Simulation summary

With RPBE on rescaled rev-vdW-DF2 geometries, we obtain for Ru in place of one Co atom 3.8 Å below the Si-terminated CoSi2(111) surface (remark: the same calculation in rev-vdW-DF2 missed its lab check on pure metals; the thin clean slab is slightly more stable with its upper planes slid; a whole plane shifted sideways, so it may depend on the slab's size) a Ru_Co defect formation energy (μ_Ru from solid Ru, μ_Co from ferromagnetic bulk Co) of 0.66 eV. Calculations on a single substitutional Mn impurity in the surface plane of Cu(110) with BEEF-vdW on rescaled rev-vdW-DF2 geometries (remark: the same calculation in rev-vdW-DF2 missed its lab check on pure metals) yield a substitutional formation energy referenced to a free Mn atom and solid Cu of -2.89 eV and a segregation energy relative to the equivalent site 3.7 Å below the surface (negative if this site is favored) of 0.04 eV. With BEEF-vdW on rescaled rev-vdW-DF2 geometries, we obtain for the Mo(110) slab with a single Ag-for-Mo substitution at 4.4 Å depth (remark: the same calculation in rev-vdW-DF2 missed its lab check on pure metals) an energy to replace one molybdenum atom with silver using the elemental solids as reservoirs of 2.00 eV. Calculations on the Si-terminated C54-TiSi2(111) surface with one Si atom at 3.1 Å depth replaced by Nb (shortest axis a, longest axis c) with rev-vdW-DF2 (remark: this method missed its lab check on pure metals; the clean surface is partly reconstructed) yield an energy to replace one silicon atom with niobium using the elemental solids as reservoirs of 0.91 eV and a segregation energy relative to the equivalent site 4.4 Å below the surface (negative if this site is favored) of -0.55 eV. With BEEF-vdW on rescaled rev-vdW-DF2 geometries, we obtain for Ti in place of one Ni atom 5.0 Å below the Ni/Si-terminated NiSi(010) surface (axes b < a < c) (remark: the same calculation in rev-vdW-DF2 missed its lab check on pure metals) a Ti_Ni defect formation energy (μ_Ti from solid Ti, μ_Ni from ferromagnetic bulk Ni) of 1.28 eV. With RPBE on rescaled rev-vdW-DF2 geometries, we obtain for the Rh(100) slab with a single N-for-Rh substitution at 3.7 Å depth (N shifts off the site during geometry optimization) (remark: the same calculation in rev-vdW-DF2 missed its lab check on pure metals) an E_subst for N replacing Rh, with μ(N) = E(NH3, gas) − (3/2)E(H2, gas) and μ(Rh) = E(solid Rh) per atom of 3.75 eV. Calculations on substitutional F at the Mo site 2.4 Å below the Si-terminated (10-11) surface of hexagonal MoSi2 (F shifts off the site during geometry optimization) with RPBE on rescaled rev-vdW-DF2 geometries (remark: the same calculation in rev-vdW-DF2 missed its lab check on pure metals; metastable, as the impurity lies over 1 eV lower away from the site) yield a formation energy of substitutional F on the Mo site relative to HF(g) − 1/2 H2(g) and Mo(s) of 3.35 eV and a segregation energy relative to the equivalent site 4.6 Å below the surface (negative if this site is favored) of -0.67 eV. Calculations on In in place of one Rh atom 0.8 Å below the Si-terminated MnP-type RhSi(011) surface (axes b < a < c, In relaxes off the site) with BEEF-vdW on rescaled rev-vdW-DF2 geometries (remark: the same calculation in rev-vdW-DF2 missed its lab check on pure metals) yield an E_subst for In replacing Rh, with μ(In) = E(InH3, gas) − (3/2)E(H2, gas) and μ(Rh) = E(solid Rh) per atom of -0.44 eV. With RPBE on rescaled rev-vdW-DF2 geometries, we obtain for I in place of one Nb atom 4.1 Å below the Si-terminated NbSi2(10-12) surface (I relaxes off the site) (remark: the same calculation in rev-vdW-DF2 missed its lab check on pure metals; a host atom moved far off its site) a formation energy of substitutional I on the Nb site relative to HI(g) − 1/2 H2(g) and Nb(s) of 6.57 eV. Calculations on the Br_Sc defect 0.2 Å beneath the Al/Sc-terminated (111) surface of Al3Sc (Br shifts off the site during geometry optimization) with BEEF-vdW on rescaled rev-vdW-DF2 geometries (remark: the same calculation in rev-vdW-DF2 missed its lab check on pure metals) yield a formation energy of substitutional Br on the Sc site relative to HBr(g) − 1/2 H2(g) and Sc(s) of 0.69 eV and a segregation energy relative to the equivalent site 4.9 Å below the surface (negative if this site is favored) of -4.14 eV. Calculations on the In_Ni defect 0.2 Å beneath the Al/Ni-terminated (110) surface of NiAl (In shifts off the site during geometry optimization) with rev-vdW-DF2 (remark: this method missed its lab check on pure metals) yield an incorporation energy of In in place of Ni (In supplied by gaseous InH3 minus 3/2 H2, removed atom added to the ferromagnetic Ni crystal) of -1.79 eV and a segregation energy relative to the equivalent site 4.2 Å below the surface (negative if this site is favored) of -2.94 eV. With rev-vdW-DF2, we obtain for the Ir(100) slab with a single B-for-Ir substitution at 3.8 Å depth (B shifts off the site during geometry optimization) (remark: this method missed its lab check on pure metals; the real surface reconstructs, unlike this one) an E_subst for B replacing Ir, with μ(B) = E(BH3, gas) − (3/2)E(H2, gas) and μ(Ir) = E(solid Ir) per atom of 0.68 eV. With RPBE on rescaled rev-vdW-DF2 geometries, we obtain for N substituting for one Si atom at a depth of 0.7 Å in Si/Ti-terminated TiSi(210) (axes b < c < a, N relaxes off the site) (remark: the same calculation in rev-vdW-DF2 missed its lab check on pure metals) an E_subst for N replacing Si, with μ(N) = E(NH3, gas) − (3/2)E(H2, gas) and μ(Si) = E(solid Si) per atom of 1.66 eV and a segregation energy relative to the equivalent site 5.0 Å below the surface (negative if this site is favored) of -0.16 eV. With rev-vdW-DF2, we obtain for Ga substituting for one Si atom in the top layer of the Co/Si-terminated CoSi(100) surface (remark: this method missed its lab check on pure metals; the clean slab may be magnetic) an E_subst for Ga replacing Si, with μ(Ga) = E(GaH3, gas) − (3/2)E(H2, gas) and μ(Si) = E(solid Si) per atom of -1.18 eV. With BEEF-vdW on rescaled rev-vdW-DF2 geometries, we obtain for Si-terminated PtSi(011) with one Si atom in the surface plane replaced by Al (axis convention b < a < c) (remark: the same calculation in rev-vdW-DF2 missed its lab check on pure metals) an energy to replace one silicon atom with aluminum using the elemental solids as reservoirs of -0.45 eV and a segregation energy relative to the equivalent site 5.1 Å below the surface (negative if this site is favored) of 0.37 eV. With rev-vdW-DF2, we obtain for Ga in place of one Ta atom 4.0 Å below the Al-terminated Al3Ta(110) surface (Ga relaxes off the site) (remark: this method missed its lab check on pure metals) an E_subst for Ga replacing Ta, with μ(Ga) = E(GaH3, gas) − (3/2)E(H2, gas) and μ(Ta) = E(solid Ta) per atom of 0.43 eV. With rev-vdW-DF2, we obtain for magnesium replacing one aluminum atom in the outermost layer of the (110) surface of RhAl terminated by aluminum and rhodium (remark: this method missed its lab check on pure metals) an energy to replace one aluminum atom with magnesium using the elemental solids as reservoirs of 0.48 eV and a segregation energy relative to the equivalent site 4.3 Å below the surface (negative if this site is favored) of -0.29 eV. With rev-vdW-DF2, we obtain for the Ru(10-10) slab with a single Ag-for-Ru substitution at 3.0 Å depth (remark: this method missed its lab check on pure metals) an energy to replace one ruthenium atom with silver using the elemental solids as reservoirs of 1.89 eV and a segregation energy relative to the equivalent site 4.6 Å below the surface (negative if this site is favored) of 0.16 eV.